First-principles data

At the LC-ωPBE-D3(BJ)/SMD//B3LYP-D4 level, Sn-N scission by HF2⁻ at an oxidized Sn nitride surface (aqueous, cluster model SnF3-NHSn(OH)3) (pathway with the entering group first bound to the metal, at 1 M etchant with 3 more explicit waters) (remark: this method missed its lab check; includes the metal's uptake of water; the metal may hold too few waters; forms with a further bridge, which can be much lower, were left out) shows a free energy of the product complex with respect to the isolated reactants at 25 °C of -245.2 kJ/mol. According to BEEF-vdW on rev-vdW-DF2 geometries, an ordered monolayer of C6H6O (R-OH → RO* + H*, R = phenyl, H* on a surface anion) on bare monoclinic ZrO2(-111) (2.25 molecules per nm², 1 per cell) (remark: not checked against measurements) has a SAM formation energy per molecule vs the unfunctionalized surface and gas-phase precursor (negative if exothermic) of -1.49 eV. According to r²SCAN on HSE06 geometries, nickel at an interstitial site adjacent to substitutional zinc in diamond cubic Si (charge 0, spin 1, about C3v symmetry, nucleus: Si with 4 Si at 2.36 Å, 5.99 Å from the atom with the most spin, mean of 6 alike) (remark: the ground state is unsure) has a N↑ − N↓ in the atom's Voronoi cell of 0.024 electrons. According to LAK on r²SCAN geometries, an In atom (bonded to 6 O; to 5 O without the defect; 3.92 Å from the defect) at an O vacancy (charge 0; the missing O was bonded to 4 In; nearest metals In at 1.9 Å, In at 2.2 Å, In at 2.3 Å, In at 2.7 Å and In at 3.9 Å) in amorphous In-Ga-Zn oxide (In:Ga:Zn = 4:1:1) (remark: such values missed their lab check, which had only other elements; a learned potential made the glass; the sign means little, as η is near 1) has an indium-115 quadrupolar coupling C_Q of -203 MHz.